DFT results

Formula & Space group & Functional & Result \\
\hline
cubic rubidium magnesium fluoride & - & r²SCAN & number of electrons in occupied 4p states per Rb atom 6.0; DOS-weighted average of E − E_VBM over occupied Rb 4p states -6.28 eV; number of electrons in occupied 2p states per F atom 5.8; DOS-weighted average of E − E_VBM over occupied F 2p states -1.05 eV \\
Y4Ni3Cu & Pmm2 & r²SCAN & imaginary part of the interband dielectric function at 0.5 eV 48; imaginary part of the interband dielectric function at 0.75 eV 44; imaginary part of the interband dielectric function at 1 eV 34; imaginary part of the interband dielectric function at 1.25 eV 32; imaginary part of the interband dielectric function at 1.5 eV 24; imaginary part of the interband dielectric function at 2 eV 17 \\